Calculated properties

ωB97X-D3(BJ) predicts that gaseous HfCp2Cl (name: chlorobis(cyclopentadienyl)hafnium) has a zero-point energy correction of 4.658 eV.
harmonic transition-state theory on RPBE//rev-vdW-DF2 gives the reaction H2O* + F* → HF* + OH* on Rh(111) (remark: a lower minimum lies just before the saddle) a log10 k_fwd (s⁻¹ per site, unit coverages) at 200 °C of 11.9, a log10 k_fwd (s⁻¹ per site, unit coverages) at 300 °C of 12.1 and a log10 k_fwd (s⁻¹ per site, unit coverages) at 400 °C of 12.3.
rev-vdW-DF2//r2SCAN+rVV10 gives the reaction AsH2* + H* → AsH* + H2(g) (elimination from an adsorbed fragment; the group's H leaves with the other site's H) at the two atoms of one dimer (Ge-AsH2 and Ge-H) on otherwise H-covered Si(001)-2×1 (2.36 nm² cell) (remark: not checked against measurements; a spin crossing wasn't calculated; its electronic state is in doubt) an E_a of 1.56 eV and a ΔE‡_overall, largest rise from any state to a subsequent one, desorption step included of 1.67 eV.
RPBE//rev-vdW-DF2 gives the reaction Ru(EtCp)(dmpd)* → Ru(dmpd)* + (EtCp)* on Ru(0001) precovered with 3.8 NH per nm² (1.59 nm² cell, dmpd: 2,4-dimethylpentadienyl) (remark: the saddle is mainly another motion than the bond's breaking; the clean surface's value is doubtful) an E_TS(covered) − E_TS(clean), both relative to the gas phase of 0.69 eV.
HSE06 ΔSCF on r2SCAN+rVV10 geometries gives a C atom (bonded to 2 H, N and C; C-N 1.47 Å, C-C 1.56 Å) of gaseous bis(1-dimethylamino-2-methyl-2-propoxo)germanium (Ge(dmamp)2) (isolated-molecule calculation) a C 1s XPS binding energy on the vacuum scale with single-line experimental calibration of 290.72 eV and a C 1s chemical shift referenced to the carbon atom bonded to 4 H in the free CH4 molecule of -0.12 eV.
r2SCAN+rVV10 gives the reaction H2S(g) → S(surface) + H2(g) on clean Al(111) surface after uptake of 1.2 S atoms/nm² (surface unit cell of 0.83 nm²) (remark: this method missed its lab check) a ΔE_r averaged over coverage from 0 to this value of -1.94 eV.
ωB97M-V//ωB97X-D3(BJ) predicts that gaseous HfCl(OiPr) (name: chloro(isopropoxo)hafnium) (remark: not checked against measurements; the spin-orbit correction may lower a closed shell slightly too much) has an AEA of 0.66 eV.
DFT-r2SCAN predicts that O_i defect in amorphous In-Ga-Zn oxide, cation ratio In:Ga:Zn = 2:1:2 (site with a peroxide configuration at q = 0, one O bonded to two Zn (1.94, 1.95 Å), the other to Ga (1.90 Å) and Zn (2.10 Å), E_F at the CBM, referenced to ½O2) (remark: a learned potential made the glass; not checked against measurements, and a related check on crystals missed; a single hole may be bound too weakly; one site in one model) has an energy required to form the defect in charge state -1 of 0.41 eV.
transition-state theory on optB88-vdW//r2SCAN+rVV10 gives the reaction O-H* + Ru(acac)3 → O-Ru(acac)2* + Hacac (Ru(acac)3 = tris(acetylacetonato)ruthenium) on amorphous TiO2 with 4.1 OH per nm² (1.46 nm² cell, gas at 10 Pa) (remark: r2SCAN+rVV10 missed its lab check on sticking probabilities; a lower, reacted state exists; an upper limit; one patch of a glass that a learned potential made; the saddle covers only part of the step) a log10(r_net / s⁻¹) per site at 150 °C, competing reactions neglected of -2.0, a log10(r_net / s⁻¹) per site at 250 °C, competing reactions neglected of -0.5, a log10(r_net / s⁻¹) per site at 350 °C, competing reactions neglected of -1.0 and a log10(r_net / s⁻¹) per site at 450 °C, competing reactions neglected of -1.5.
LAK + Boltzmann transport with a constant relaxation time predicts that Bi5Cu4S10 (space group C2/m) (r2SCAN structure, axes b < c < a) (remark: the same calculation in r2SCAN missed its lab check on Hall coefficients for a constant mean free path; a component's sign depends on the scattering that is assumed; so anisotropic that a polycrystal's value can lie far from the mean) has an ordinary Hall coefficient R_0 in the weak-field limit at 295 K, averaged over directions (negative for electron-like carriers) of 4.55 ×10⁻¹⁰ m³/C.
DFT-PBEsol gives an α-In2Se3-type In2S3 monolayer (in a form that is polar, but stacked as AbBaC, on its own relaxed lattice) (remark: not checked against measurements) an energy relative to the polar form of 6.19 meV per 5-atom cell.
LC-ωPBE-D3(BJ)/SMD//B3LYP-D4 gives Si-N bond breaking by acid hydrolysis (H3O⁺ in water, Si3N4 cluster model Si(OH)3-NH2) (no further explicit waters, etchant at 1 mol/L, associative path) (remark: this method missed its lab check; with so few waters the separated reactants lie too high, so the etchant seems too reactive) a Gibbs free energy of the reactant complex relative to the separated reactants at 25 °C of -70.2 kJ/mol, a ΔG of TS1 for Si-O bond formation at 25 °C with respect to the separate reactants of -64.1 kJ/mol, a ΔG_IM relative to the sum of the isolated reactants (adduct intermediate, T = 25 °C) of -66.6 kJ/mol, a free energy of the second transition state (Si–N bond breaking and hydrogen transfer) with respect to the isolated reactants at 25 °C of 6.7 kJ/mol and a G_rel of the product complex (25 °C, reference: infinitely separated reactants) of -137.1 kJ/mol.
HSE06 ΔSCF on r2SCAN geometries gives the O atom (of those within 4 Å) whose 1s level changes most at an O vacancy (charge +2) in amorphous In-Ga-Zn oxide (In:Ga:Zn = 3:1:1) (remark: not checked against measurements; a learned potential made the glass; without the cell's charged background, about 0.2 eV higher per unit of positive charge; some sites aren't minima in HSE06; some sites include a lasting rearrangement of the glass) an average O 1s chemical shift from the mean oxygen binding energy in the defect-free film (16 sites) of 0.45 eV, a minimum ΔE_B(O 1s) over 16 sites, referenced to the mean for O in the defect-free film of -0.34 eV, a XPS binding-energy shift of O 1s from the oxygen average in the defect-free film (highest value among 16 sites) of 1.07 eV, a mean core-level binding-energy shift ΔE_B of O 1s (3 sites bonded to 2 In and 1 Ga, zero at the O average of the defect-free film) of 0.61 eV and an average O 1s binding energy shift of the 3 O atoms coordinated by 3 In, with respect to the O average in the defect-free film of 0.17 eV.
transition-state theory on rev-vdW-DF2//r2SCAN+rVV10 gives the reaction PHC(CH3)3* → PH* + H* + CH2C(CH3)2(g) (β-hydride elimination; the group's β H atom goes to a surface Si atom that is three or more bonds from its site) at the two atoms of one dimer (Si-PHC(CH3)3 and Si-H) on otherwise clean Si(001)-2×1 (2.36 nm² cell) (remark: not checked against measurements; the surface rearranged as it relaxed) a decadic logarithm of the kinetic constant for passing over the barrier, k in s⁻¹, at 400 °C of 1.7, a decadic logarithm of the kinetic constant for passing over the barrier, k in s⁻¹, at 600 °C of 4.3, a decadic logarithm of the kinetic constant for passing over the barrier, k in s⁻¹, at 800 °C of 6.0 and a decadic logarithm of the kinetic constant for passing over the barrier, k in s⁻¹, at 1000 °C of 7.2.
ωB97M-V//ωB97X-D3(BJ) predicts that gaseous LuO (name: lutetium monoxide) has an E(cation//cation) − E(cation//neutral) of -0.03 eV and a ΔE for anion relaxation from the neutral equilibrium structure of -0.06 eV.
harmonic transition-state theory on r2SCAN+rVV10//rev-vdW-DF2 predicts that the reaction SiH3Br* → SiH2Br* + H* on Si-terminated tetragonal WSi2(112) (remark: the same calculation in rev-vdW-DF2 missed its lab check on barriers) has a log10 of the rate constant of the forward reaction in s⁻¹ at 200 °C of 7.5, a log10 of the rate constant of the forward reaction in s⁻¹ at 300 °C of 8.2, a log10 of the rate constant of the forward reaction in s⁻¹ at 400 °C of 8.6, a base-10 logarithm of the per-site reverse rate constant in s⁻¹ at 300 °C and unit coverages of -2.9 and a log10 of the reactive sticking probability at 300 °C of -3.8.
DFT-r2SCAN predicts that an O atom (bonded to 3 In and 1 Zn; 3.50 Å from the defect) at interstitial H (charge -1; as a hydroxyl; nearest metals Zn at 2.3 Å, Ga at 2.5 Å, In at 2.7 Å, In at 2.7 Å and In at 2.7 Å) in amorphous multicomponent oxide with In, Ga and Zn cations in a mole ratio of 3:2:1 (remark: not checked against measurements; a learned potential made the glass; it may ionize in a larger cell; metals trap two of the electrons, and in HSE06 such forms are almost never as stable as charge +1; includes a lasting rearrangement of the glass; without the cell's charged background, about 0.2 eV higher per unit of positive charge; with the core hole its sign may differ) has an initial-state oxygen 1s core-electron binding energy minus its mean value in the film without defects of 0.11 eV and an initial-state oxygen 1s core-electron binding energy minus that of the same atom without the defect of -0.63 eV.
r2SCAN molecular dynamics predicts that one impact of a neutral 6.8 eV Xe atom on bare Pt(111) surface (incident axis tilted 45° from the surface normal, two top-layer Pt atoms 0.70 and 1.57 Å off axis, slab T = 0 K) (remark: not checked against measurements; one trajectory, not a mean) has a final translational energy E_f of scattered Xe of 3.28 eV, a fraction of incident energy retained by the reflected Xe of 48.3 %, an exit angle of the scattered Xe from the surface normal of 45 ° and a total scattering angle of reflected Xe with respect to the incident beam direction of 91 °.
rev-vdW-DF2 gives the reaction Ti(C2H4)CpCl2* → TiCpCl2* + C2H4* on Al-terminated γ-TiAl(110) (remark: this method missed its lab check) a reaction barrier measured from the adsorbed reactant of 0.43 eV.
r2SCAN+rVV10 in VASP gives SiH4 on unpassivated, bare Ni(111) (coverage 1.20 per nm², reacted: split into SiH3 (on Ni) and H (on Ni), 1 Si-H bond opened) (remark: this method missed its lab check) a reactive adsorption energy from the gas (negative if exothermic) of -2.46 eV.
HSE06 on r2SCAN geometries gives an O atom (bonded to 3 In and 1 Ga at 1.89 to 2.32 Å) in amorphous multicomponent oxide with In, Ga and Zn cations in a mole ratio of 2:2:1 (sample 7, generated by quenching, no defect introduced) (remark: such values missed their lab check; a learned potential made the glass) a nuclear quadrupole coupling constant C_Q of ¹⁷O of -3.00 MHz.
harmonic transition-state theory on r2SCAN+rVV10//rev-vdW-DF2 predicts that Al(CH3)I2* → AlI2* + CH3* on Cu(111) (remark: the same calculation in rev-vdW-DF2 missed its lab check on barriers) has a log10 of the rate constant of the forward reaction in s⁻¹ at 200 °C of -1.8, a log10 of the rate constant of the forward reaction in s⁻¹ at 300 °C of 0.6, a log10 of the rate constant of the forward reaction in s⁻¹ at 400 °C of 2.3, a base-10 logarithm of the per-site reverse rate constant in s⁻¹ at 300 °C and unit coverages of 9.9 and a log10 of the reactive sticking probability at 300 °C of 0.0.
r2SCAN-D4//PBE0-D3(BJ) predicts that the gas-phase reaction Al(OEt)3 + H2O → Al(OH)(OEt)2 + EtOH (remark: not checked against measurements; the saddle lies below the separated products; the reactants first form a complex; the barrier from the reactants' complex may be much higher) has an apparent enthalpy barrier of the single step at 298 K, relative to infinitely separated reactants of -77.0 kJ/mol.
PBEsol + transition-state theory with r2SCAN vibrations predicts that the Al_i defect in tetragonal Al4Ca (space group I4/mmm, no. 139) (remark: the same calculation in r2SCAN missed its lab check on diffusion in compounds) has a base-10 logarithm of the c-axis defect diffusivity in cm²/s at 300 °C of -7.0.
r2SCAN+rVV10 predicts that a free-standing ZrO2 slab (parent phase: polar orthorhombic Pca21, orientation: (101), cation layers: 8) (polar axis ∥ c, double-sided H2O adsorption at 3 per 37 Å² per face) (remark: not checked against measurements; it may have no barrier to the lower form; sensitive to the arrangement of H; only metastable; the k-mesh can miss a band edge) has an IE (positive polar face) of 4.36 eV, an ionization potential of the negatively polarized surface of 6.85 eV, an electron affinity of the positive polar surface of 1.44 eV, an electron affinity χ of the negatively poled surface of 3.93 eV and a calculated energy band gap (counting any surface states) of 2.92 eV.
DFT-HSE06 gives C on Se's site in free-standing monolayer 1T-SnSe2 a stable defect charge q (E_F = midgap) of 1 e, a highest stable charge state of 2 e and a smallest stable q (signed) of 0.00 e.
HISS gives the V_C–Ti_Si pair in 4H-carborundum (hk configuration, C(h) and Si(k) sites, total magnetic moment 1 μ_B for q = -1 and 0 μ_B for q = -2) (remark: such barriers missed their lab check, and real ones can be far lower) a classical electron trapping barrier from configuration-coordinate potential energy curves, defect charge -1 before capture of 0.14 eV and a Marcus barrier for conduction-band electron capture by the -1 charge state of 0.13 eV.
rev-vdW-DF2 gives CH3CH(CH2)CH3-covered Al/Ni-terminated NiAl(110) (0.94 nm² surface supercell) (remark: not checked against measurements; the surface itself rearranges; a forced packing, past saturation) an average formation energy per adsorbed species at 6.4 per square nanometre, relative to CH4 and H2 in the gas phase of 3.43 eV.
r2SCAN-D4/SMD//B3LYP-D4 predicts that Si–O bond cleavage in Si(OSiH3)2F-OSiH3 (a cluster model of SiO2) by HCl in aqueous solution (3 additional explicit water molecules, 1 M preassociated etchant, associative pathway) (remark: this method missed its lab check; in ωB97M-V/SMD it lies below a neighboring minimum, so is no barrier from that side) has a ΔG of TS1 for Si-Cl bond formation at 25 °C with respect to the separate reactants of 77.8 kJ/mol.
LAK + Boltzmann transport with a constant mean free path gives orthorhombic BaPdAs2 (space group Cmcm, no. 63) (relaxed using the r2SCAN functional, c the shortest axis and b the longest) (remark: not checked against measurements) an orbital contribution to the transverse MR ratio (3-axis avg., B·λ = 100 T·nm) of 2.7 %, an orbital contribution to the transverse MR ratio (3-axis avg., B·λ = 1000 T·nm) of 58 %, a longitudinal Lorentz-force magnetoresistance Δρ/ρ_0 (three-axis mean, B × mean free path = 100 T nm) of 1.4 % and a longitudinal Lorentz-force magnetoresistance Δρ/ρ_0 (three-axis mean, B × mean free path = 1000 T nm) of 24 %.
PBE0-D3(BJ)//ωB97X-D3(BJ) predicts that the gas-phase reaction Hf(CH3O)(MeCp)2(CH3) + Si(NH2)4 → Hf(CH3O)(MeCp)2(NH2) + Si(CH3)(NH2)3 (second reactant: a molecular model of an amino group; surface modeled: silicon nitride) (remark: not checked against measurements; another of the model's groups binds in the highest saddle, which may lie too low; part of the path wasn't followed, so the barrier may be higher) has an enthalpy of the singlet transition state relative to the separated reactants at 298 K of 100.5 kJ/mol.
r2SCAN+rVV10 gives one Hf atom on suspended graphene with a tetravacancy of one C and its three nearest neighbours, mono-H-terminated at all 6 rim atoms (remark: not checked against measurements; assumes that the spin changes freely; leaving the opening costs more; a lower state that displaces an atom of the sheet isn't counted) a penetration barrier through the sheet from the most stable site of 0.24 eV.